| compound | symmetry | functional | result |
|---|---|---|---|
| Cu4Y3Ge4 | Immm, orthorhombic | r2SCAN | colour CIELAB (L*) 70; colour CIELAB (a*) 7; colour CIELAB (b*) 4; colour CIELAB (C*) 8 |
| Mn2CaGe2 | I4/mmm, tetragonal | r2SCAN | log moment slope with log volume 0.56; hydrostatic bulk modulus 66.2 GPa |